Relaxed structures from a DFT study of these cases:
- (2,4-dimethylpentadienyl)(ethylcyclopentadienyl)ruthenium adsorbed on amorphous WO3 with 4.1 OH per nm² (a model of tungsten's native oxide)
- the reaction O-H* + Ru(EtCp)(dmpd) → O-Ru(EtCp)* + Hdmpd (Ru(EtCp)(dmpd) = (2,4-dimethylpentadienyl)(ethylcyclopentadienyl)ruthenium) on amorphous WO3 with 4.1 OH per nm² (a model of tungsten's native oxide)
- the reaction O-H* + Ru(EtCp)(dmpd) → O-Ru(dmpd)* + EtCpH (Ru(EtCp)(dmpd) = (2,4-dimethylpentadienyl)(ethylcyclopentadienyl)ruthenium) on amorphous WO3 with 4.1 OH per nm² (a model of tungsten's native oxide)
- the reaction Ru(EtCp)(dmpd) → C14H19Ru* + H* (by C-H scission; Ru(EtCp)(dmpd) = (2,4-dimethylpentadienyl)(ethylcyclopentadienyl)ruthenium) on amorphous WO3 with 4.1 OH per nm² (a model of tungsten's native oxide)

They can include metastable forms and reference structures, such as a clean host or a free molecule. Learned potentials proposed many of the starting structures, and made any amorphous part.

A slab (C14H26O75RuW24), relaxed in r2SCAN+rVV10 with the first 41 atoms held:
140
Lattice="13 0 0 -6.5 11.2583 0 0 0 32.5" pbc="T T F"
O 9.265 6.312 6
O 4.03 7.802 6.834
O 5.083 1.396 6.901
O 6.802 7.093 6.996
W 8.525 6.497 7.505
O 9.619 2.319 7.848
W 5.19 7.299 7.954
O -4.59 11.031 8.09
O 8.461 4.839 8.161
O -3.351 7.589 8.39
W 5.209 1.922 8.495
O -0.436 8.037 8.541
O 4.078 3.421 8.591
O 6.772 2.964 8.651
O 0 2.267 8.779
O 4.562 5.848 8.786
O 1.914 5.646 9.039
W 8.707 3.062 9.056
O 5.324 8.605 9.173
O 6.236 0.538 9.312
O -2.498 9.727 9.434
O 3.776 1.086 9.534
O 7.17 6.813 9.628
W -1.751 8.041 9.59
W 3.143 4.679 9.686
W -3.952 10.958 9.659
O -5.116 9.355 10.006
O -2.032 6.262 10.066
O 8.383 1.628 10.191
O 9.856 3.882 10.182
O 2.038 3.284 10.321
W 0.402 2.379 10.408
O 1.269 0.734 10.642
W 6.707 8.163 10.662
O -0.513 4.042 10.75
W 7.045 0.512 11.014
O 11.819 1.503 11.228
O 2.555 7.682 11.188
O 1.342 10.29 11.179
O 3.686 5.254 11.291
O -0.996 8.367 11.286
W -1.936 4.957 11.421
O 5.72 9.835 11.442
O 5.244 7.288 11.641
O 5.374 0.201 11.757
O -3.495 10.4 11.784
O 9.233 5.665 12.036
W 11.58 0.012 12.233
O 7.696 7.825 12.199
W 3.58 7.036 12.359
O 7.248 1.677 12.525
O -1.026 6.067 12.467
O 3.198 1.693 12.667
O 3.417 11.02 12.669
O 10.63 3.672 12.828
W 3.872 0.157 12.951
O 0.545 2.905 13.059
W -0.896 8.164 13.2
O -2.74 7.729 13.277
W 8.725 6.726 13.371
O 0.965 8.707 13.394
O 2.401 5.987 13.518
O 3.577 8.463 13.569
O -1.4 9.742 13.748
O 12.46 0.18 13.78
O 7.234 5.818 14.101
O 5.283 0.949 14.229
O 4.659 5.859 14.186
W 6.796 1.88 14.34
W 2.233 9.682 14.344
O 7.916 0.009 14.444
O 8.6 2.876 14.441
O 6.081 3.474 14.446
O -3.732 10.896 14.521
W 10.169 3.702 14.593
W 0.674 3.276 14.736
O 9.73 5.493 14.653
O 2.555 3.508 14.915
O -0.629 7.155 14.857
O -4.689 8.124 14.879
O -0.983 4.052 15.073
H -1.419 6.632 15.073
O 10.798 1.854 15.192
W 3.07 5.337 15.167
O 3.982 10.455 15.285
H 0.448 5.902 15.366
W 6.086 5.449 15.508
O 1.066 5.146 15.56
W -4.597 9.743 15.62
W 11.74 0.388 15.678
O 0.378 1.77 15.657
O 1.846 9.024 15.897
O 6.742 10.367 16.029
H 2.334 7.605 16.214
O 7.007 1.703 16.26
O 4.436 4.694 16.262
O 2.892 6.773 16.286
O 6.196 6.913 16.362
H 7.128 0.817 16.617
H 6.98 3.433 16.749
O 7.155 4.399 16.731
O 9.771 3.951 16.762
H 8.815 4.222 16.878
O -3.705 9.611 17.067
H 9.927 3.169 17.304
O 11.528 0.532 17.487
H 3.75 9.573 17.64
H 8.809 1.58 17.921
H 5.249 8.697 17.891
H 1.475 10.307 17.913
H -0.931 9.764 18.122
H 5.729 0.262 18.196
C 4.416 9.182 18.408
C -0.521 10.587 18.707
C 11.812 0.298 18.823
C 0.994 10.429 18.888
C 8.696 1.471 18.991
H 3.873 8.417 18.964
H -0.231 0.746 19.066
C 4.915 10.262 19.323
H 1.2 9.505 19.436
C 8.103 0.33 19.605
H -1.029 10.605 19.672
H 9.52 3.386 19.847
C 9.098 2.404 19.998
Ru 10.26 0.587 20.257
C 4.914 10.043 20.728
H -0.127 1.293 20.822
C 8.15 0.548 21.014
H 4.512 9.086 21.05
C 8.759 1.812 21.261
C 12 1.1 21.431
C 5.089 11.028 21.747
H 1.283 11.121 21.764
H 11.878 1.821 22.235
H 8.925 2.26 22.23
C 4.668 10.67 23.146
H 3.918 9.878 23.161
H 10.763 0.285 23.658
H 5.535 10.329 23.721

A slab (C14H26O75RuW24), relaxed in r2SCAN+rVV10 with the first 41 atoms held:
140
Lattice="13 0 0 -6.5 11.2583 0 0 0 32.5" pbc="T T F"
O 9.265 6.312 6
O 4.03 7.802 6.834
O 5.082 1.396 6.901
O 6.802 7.093 6.996
W 8.525 6.497 7.505
O 9.619 2.319 7.848
W 5.19 7.299 7.954
O -4.59 11.031 8.09
O 8.461 4.839 8.161
O -3.351 7.589 8.39
W 5.209 1.922 8.495
O -0.436 8.037 8.541
O 4.078 3.421 8.591
O 6.772 2.964 8.651
O 0 2.267 8.779
O 4.562 5.848 8.786
O 1.914 5.646 9.039
W 8.707 3.062 9.056
O 5.324 8.605 9.173
O 6.236 0.538 9.312
O -2.498 9.728 9.434
O 3.776 1.086 9.534
O 7.17 6.813 9.628
W -1.751 8.041 9.59
W 3.144 4.679 9.686
W -3.952 10.958 9.659
O -5.116 9.355 10.006
O -2.032 6.262 10.066
O 8.383 1.628 10.191
O 9.856 3.882 10.182
O 2.038 3.284 10.321
W 0.402 2.379 10.408
O 1.269 0.734 10.642
W 6.707 8.163 10.662
O -0.513 4.042 10.75
W 7.045 0.512 11.014
O 11.819 1.503 11.228
O 2.555 7.682 11.188
O 1.342 10.29 11.179
O 3.686 5.254 11.291
O -0.996 8.367 11.286
W -1.936 4.951 11.433
O 5.689 9.831 11.405
O 5.242 7.289 11.64
O 5.372 0.194 11.751
O -3.499 10.397 11.777
O 9.221 5.688 11.997
W 11.569 0.001 12.219
O 7.692 7.836 12.197
W 3.579 7.051 12.369
O 7.247 1.661 12.532
O -1.018 6.073 12.455
O 3.198 1.686 12.661
O 3.414 11.027 12.696
O 10.631 3.704 12.805
W 3.87 0.149 12.949
O 0.556 2.911 12.982
W -0.887 8.17 13.201
O -2.735 7.735 13.271
W 8.745 6.718 13.37
O 0.973 8.732 13.403
O 2.383 6.005 13.504
O 3.577 8.478 13.58
O 12.494 0.129 13.739
O -1.399 9.743 13.752
O 7.22 5.826 14.069
O 5.273 0.943 14.234
O 4.647 5.865 14.154
W 6.788 1.867 14.347
O 8.607 2.852 14.402
O 6.081 3.465 14.449
W 2.23 9.688 14.376
O 7.927 0.026 14.485
O -3.73 10.884 14.516
W 10.165 3.667 14.611
O 9.718 5.493 14.599
W 0.689 3.274 14.665
O 2.567 3.518 14.846
O -0.619 7.142 14.848
O -4.672 8.104 14.886
O -0.967 4.034 15.043
H -1.411 6.616 15.048
O 10.842 1.823 15.086
W 3.064 5.34 15.148
H 0.452 5.884 15.369
O 3.983 10.438 15.373
W 6.078 5.47 15.479
W 11.774 0.372 15.629
O 0.439 1.754 15.559
O 1.071 5.126 15.554
W -4.587 9.727 15.62
O 1.813 9.024 15.915
O 6.748 10.339 16.018
O 4.43 4.705 16.238
H 2.295 7.594 16.21
O 7.023 1.754 16.27
O 2.875 6.777 16.263
O 6.173 6.935 16.328
H 7.485 0.985 16.62
H 7.041 3.463 16.652
O 9.756 3.942 16.702
O 7.154 4.44 16.699
H 8.84 4.298 16.844
O -3.71 9.606 17.076
O 11.696 0.792 17.441
H 9.205 0.266 17.536
H -0.796 2.772 17.521
H 10.023 3.414 17.496
H 3.108 9.169 18.029
C -1.072 1.949 18.174
H -1.15 4.443 18.236
H 1.301 10.87 18.37
H 7.91 2.682 18.512
C 2.358 11.137 18.5
C 3.146 9.883 18.85
H 4.193 10.124 19.038
C -1.678 4.438 19.182
H 6.212 10.847 19.22
H -2.341 5.292 19.296
H 1.26 0.382 19.431
C -0.386 1.732 19.422
C 8.448 2.307 19.369
C 8.942 0.969 19.524
H 2.74 9.398 19.739
C 0.213 0.394 19.751
Ru 10.591 2.471 19.769
C -0.331 2.76 20.402
C -1.022 4.007 20.37
C 8.646 3 20.608
H 0.181 0.193 20.822
C 9.454 0.857 20.848
H 8.358 4.02 20.812
H 3.418 11.236 21.266
H 0.09 2.467 21.36
C 9.266 2.1 21.519
C -1.14 4.789 21.648
H -2.094 5.317 21.684
H -0.351 5.545 21.692
H 9.555 2.322 22.536
H -1.056 4.155 22.531

A slab (C7H14O75RuW24), relaxed in r2SCAN+rVV10 with the first 41 atoms held:
121
Lattice="13 0 0 -6.5 11.2583 0 0 0 32.5" pbc="T T F"
O 9.265 6.312 6
O 4.03 7.802 6.834
O 5.083 1.396 6.901
O 6.802 7.093 6.996
W 8.525 6.497 7.505
O 9.619 2.319 7.848
W 5.19 7.299 7.954
O -4.59 11.031 8.09
O 8.461 4.839 8.161
O -3.351 7.589 8.39
W 5.209 1.922 8.495
O -0.436 8.037 8.541
O 4.078 3.421 8.591
O 6.772 2.964 8.651
O 0 2.267 8.779
O 4.562 5.848 8.786
O 1.914 5.646 9.039
W 8.707 3.062 9.056
O 5.324 8.605 9.173
O 6.236 0.538 9.312
O -2.498 9.727 9.434
O 3.776 1.086 9.534
O 7.17 6.813 9.628
W -1.751 8.041 9.59
W 3.143 4.679 9.686
W -3.952 10.958 9.659
O -5.116 9.355 10.006
O -2.032 6.262 10.066
O 8.383 1.628 10.191
O 9.856 3.882 10.182
O 2.038 3.284 10.321
W 0.402 2.379 10.408
O 1.269 0.734 10.642
W 6.707 8.163 10.662
O -0.513 4.042 10.75
W 7.045 0.512 11.014
O 11.819 1.503 11.228
O 2.555 7.682 11.188
O 1.342 10.29 11.179
O 3.686 5.254 11.291
O -0.996 8.367 11.286
O 5.68 9.851 11.313
W -1.939 4.924 11.459
O 5.259 7.301 11.638
O 5.375 0.18 11.739
O -3.501 10.403 11.775
O 9.217 5.743 11.992
O 7.721 7.859 12.196
W 5.118 11.24 12.231
O -1.012 6.113 12.446
W 3.578 7.033 12.362
O 7.241 1.665 12.518
O 3.254 1.7 12.625
O 3.467 10.94 12.714
O 0.661 2.824 12.832
O 10.608 3.749 12.755
W 3.881 0.154 12.944
W -0.741 8.146 13.169
W 8.754 6.764 13.372
O -2.725 7.695 13.401
O 0.992 8.661 13.379
O 2.377 5.995 13.478
O 3.574 8.436 13.588
O -1.385 9.69 13.648
O 6.132 11.17 13.684
O 4.654 5.842 14.122
O 7.23 5.859 14.053
O 5.304 0.912 14.229
W 6.797 1.892 14.333
O 8.61 2.856 14.384
O 6.063 3.47 14.401
W 2.366 9.743 14.428
O 1.429 11.248 14.431
O 10.98 1.736 14.536
W 0.718 3.257 14.511
O -3.729 10.923 14.51
O 9.671 5.465 14.605
O 2.601 3.504 14.739
W 10.148 3.678 14.748
O -0.905 4.069 14.749
O -0.61 7.149 14.832
O 8.187 8.211 14.824
H -1.405 6.616 14.992
W 3.09 5.308 15.114
O 3.957 10.466 15.341
H 0.478 5.813 15.357
O 0.446 1.777 15.458
O 1.095 5.061 15.527
W 6.1 5.466 15.485
W 11.757 0.479 15.581
W -4.673 9.809 15.594
O 1.819 9.005 15.881
O 6.7 10.486 16.116
O 7.072 1.764 16.24
O 4.442 4.674 16.21
O 2.875 6.734 16.244
H 2.3 7.546 16.215
O 6.11 6.945 16.313
O 10.216 3.493 16.514
H 7.555 1.015 16.604
H 7.283 3.518 16.639
O 7.189 4.496 16.636
O -3.761 9.595 17.011
O 11.368 1.134 17.159
H 1.599 3.303 17.451
H -0.192 5.366 18.03
Ru -1.687 2.956 18.108
H 1.621 1.908 18.512
C 1.516 2.996 18.496
C -0.538 4.605 18.717
H 3.61 3.375 18.894
C 0.17 3.374 19.014
C 2.639 3.658 19.3
H 2.559 4.745 19.252
C -1.763 4.613 19.439
H -2.527 5.373 19.396
C -0.633 2.637 19.939
C -1.841 3.372 20.162
H -0.401 1.659 20.332
H 2.598 3.359 20.348
H 10.327 3.053 20.772

A slab (C7H14O75RuW24), relaxed in r2SCAN+rVV10 with the first 41 atoms held:
121
Lattice="13 0 0 -6.5 11.2583 0 0 0 32.5" pbc="T T F"
O 9.265 6.312 6
O 4.03 7.802 6.834
O 5.082 1.396 6.901
O 6.802 7.093 6.996
W 8.525 6.497 7.505
O 9.619 2.319 7.848
W 5.19 7.299 7.954
O -4.59 11.031 8.09
O 8.461 4.839 8.161
O -3.351 7.589 8.39
W 5.209 1.922 8.495
O -0.436 8.037 8.541
O 4.078 3.421 8.591
O 6.772 2.964 8.651
O 0 2.267 8.779
O 4.562 5.848 8.786
O 1.914 5.646 9.039
W 8.707 3.062 9.056
O 5.324 8.605 9.173
O 6.236 0.538 9.312
O -2.498 9.728 9.434
O 3.776 1.086 9.534
O 7.17 6.813 9.628
W -1.751 8.041 9.59
W 3.144 4.679 9.686
W -3.952 10.958 9.659
O -5.116 9.355 10.006
O -2.032 6.262 10.066
O 8.383 1.628 10.191
O 9.856 3.882 10.182
O 2.038 3.284 10.321
W 0.402 2.379 10.408
O 1.269 0.734 10.642
W 6.707 8.163 10.662
O -0.513 4.042 10.75
W 7.045 0.512 11.014
O 11.819 1.503 11.228
O 2.555 7.682 11.188
O 1.342 10.29 11.179
O 3.686 5.254 11.291
O -0.996 8.367 11.286
O 5.687 9.854 11.318
W -1.935 4.926 11.457
O 5.259 7.304 11.64
O 5.373 0.173 11.738
O -3.505 10.399 11.776
O 9.22 5.742 11.991
O 7.725 7.858 12.193
W 5.125 11.243 12.237
O -1.01 6.114 12.447
W 3.577 7.033 12.363
O 7.225 1.671 12.511
O 3.252 1.695 12.626
O 3.474 10.939 12.714
O 10.62 3.747 12.751
W 3.881 0.148 12.943
O 0.644 2.829 12.852
W -0.737 8.145 13.17
W 8.755 6.763 13.37
O -2.724 7.691 13.411
O 0.992 8.663 13.377
O 2.373 5.995 13.477
O 3.571 8.435 13.59
O -1.386 9.688 13.649
O 6.138 11.17 13.692
O 7.227 5.86 14.047
O 4.652 5.839 14.117
O 5.302 0.91 14.234
W 6.794 1.889 14.33
O 8.61 2.847 14.337
O 6.064 3.468 14.41
W 2.371 9.748 14.429
O 1.429 11.251 14.419
O 10.985 1.73 14.528
W 0.708 3.259 14.532
O -3.731 10.918 14.511
O 9.663 5.457 14.602
O 2.593 3.505 14.737
W 10.138 3.667 14.731
O -0.918 4.067 14.783
O -0.599 7.153 14.834
O 8.178 8.213 14.82
H -1.398 6.632 15.013
W 3.086 5.307 15.112
O 3.956 10.469 15.34
H 0.477 5.811 15.381
O 0.443 1.779 15.484
O 1.095 5.058 15.542
W 6.097 5.471 15.48
W 11.759 0.485 15.591
W -4.679 9.807 15.594
O 1.811 9.014 15.88
O 6.695 10.488 16.126
O 7.1 1.769 16.232
O 4.442 4.681 16.207
O 2.875 6.743 16.23
H 2.29 7.546 16.21
O 6.107 6.951 16.307
O 10.134 3.454 16.496
H 7.59 1.02 16.586
H 7.297 3.532 16.632
O 7.195 4.508 16.634
O -3.762 9.581 17.007
O 11.335 1.142 17.159
H -2.605 6.004 17.16
H -1.644 7.478 17.383
H -0.191 5.528 17.857
C -2.066 6.612 17.892
Ru 10.884 2.835 18.23
C -0.969 5.805 18.576
H -2.797 6.988 18.61
C -1.445 4.561 19.25
H -0.468 6.427 19.329
H 0.436 3.329 19.355
H 9.354 4.864 19.521
C -0.618 3.414 19.577
C 10.228 4.248 19.67
C 11.576 2.426 20.214
C 10.234 2.921 20.228
H 11.9 1.452 20.547
H 9.369 2.39 20.596

A slab (C14H26O75RuW24), relaxed in r2SCAN+rVV10 with the first 41 atoms held:
140
Lattice="13 0 0 -6.5 11.2583 0 0 0 32.5" pbc="T T F"
O 9.265 6.312 6
O 4.03 7.802 6.834
O 5.082 1.396 6.901
O 6.802 7.093 6.996
W 8.525 6.497 7.505
O 9.619 2.319 7.848
W 5.19 7.299 7.954
O -4.59 11.031 8.09
O 8.461 4.839 8.161
O -3.351 7.589 8.39
W 5.209 1.922 8.495
O -0.436 8.037 8.542
O 4.078 3.421 8.591
O 6.772 2.964 8.651
O 0 2.267 8.779
O 4.562 5.848 8.786
O 1.914 5.646 9.039
W 8.707 3.062 9.056
O 5.324 8.605 9.173
O 6.236 0.538 9.312
O -2.498 9.728 9.434
O 3.776 1.086 9.534
O 7.17 6.813 9.628
W -1.751 8.041 9.59
W 3.144 4.679 9.686
W -3.952 10.958 9.659
O -5.116 9.355 10.006
O -2.032 6.262 10.066
O 8.383 1.628 10.191
O 9.856 3.882 10.182
O 2.038 3.284 10.321
W 0.402 2.379 10.408
O 1.269 0.734 10.642
W 6.707 8.163 10.662
O -0.513 4.042 10.75
W 7.045 0.512 11.014
O 11.819 1.503 11.228
O 2.555 7.682 11.188
O 1.342 10.29 11.179
O 3.686 5.254 11.292
O -0.996 8.367 11.286
O 5.68 9.839 11.302
W -1.925 4.939 11.439
O 5.269 7.306 11.644
O 5.39 0.15 11.762
O -3.492 10.374 11.788
O 9.236 5.714 12.028
O 7.749 7.877 12.2
W 5.128 11.237 12.218
O -0.999 6.11 12.425
W 3.573 7.04 12.376
O 7.245 1.682 12.51
O 3.257 1.666 12.595
O 3.468 10.982 12.711
O 0.574 2.718 12.824
O 10.652 3.732 12.773
W 3.888 0.132 12.949
W -0.698 8.178 13.17
O 1.022 8.803 13.288
W 8.764 6.805 13.355
O -2.703 7.69 13.369
O 2.324 6.072 13.519
O 3.596 8.471 13.56
O -1.38 9.68 13.739
O 6.137 11.185 13.661
O 4.634 5.849 14.095
O 7.263 5.887 14.067
O 5.304 0.942 14.238
W 6.802 1.904 14.325
O 7.942 0.056 14.443
O 8.663 2.897 14.366
O 6.102 3.498 14.374
O 2.576 3.577 14.39
W 2.374 9.798 14.377
W 0.728 3.198 14.493
O -3.727 10.936 14.526
O 11.048 1.819 14.62
O 9.71 5.451 14.63
W 10.196 3.714 14.671
O -0.783 4.21 14.726
H -0.716 6.214 14.746
O -0.459 7.153 14.716
O 8.235 8.212 14.847
W 3.042 5.291 15.105
O 3.964 10.513 15.31
W 6.068 5.503 15.446
O 0.507 1.733 15.473
W 11.774 0.493 15.634
W -4.672 9.82 15.604
O 1.826 9.037 15.816
O 1.323 4.638 15.987
O 6.687 10.459 16.109
O 7.099 1.83 16.227
O 4.407 4.66 16.156
O 2.764 6.743 16.171
H 2.19 7.556 16.164
O 6.052 6.983 16.274
O 10.281 3.513 16.526
H 0.738 5.233 16.492
H 7.534 1.074 16.637
O 7.123 4.54 16.636
H -0.416 9.965 16.627
H 7.218 3.563 16.654
H -2.321 7.488 16.924
H 10.626 2.728 17.002
O -3.784 9.625 17.041
O 11.359 1.084 17.193
C -1.405 7.292 17.462
H -1.382 5.056 17.61
C -0.602 9.765 17.69
C -0.904 6.001 17.824
C -0.481 8.29 17.913
H -1.635 10.064 17.872
H 1.387 10.439 18.265
H 6.608 0.398 18.468
C 0.335 6.202 18.523
H 8.445 7.684 18.525
C 0.582 7.611 18.573
C 0.343 10.593 18.551
H 0.972 5.433 18.938
H 8.518 5.949 18.879
H 1.435 8.081 19.037
C 8.471 6.944 19.325
Ru -1.308 7.14 19.644
H 0.242 10.321 19.604
H -3.211 9.249 19.65
H 7.526 7.027 19.871
C -3.376 7.216 20.253
C -2.817 8.524 20.357
H 9.81 5.126 20.657
C -2.756 6.095 20.887
H -1.223 3.959 21.087
H -2.541 8.948 21.312
C -1.471 6.07 21.512
H 0.231 4.775 21.69
C -0.72 7.261 21.732
C -0.855 4.722 21.775
H 0.324 7.106 21.99
H -1.154 8.131 22.203
H -1.085 4.399 22.795
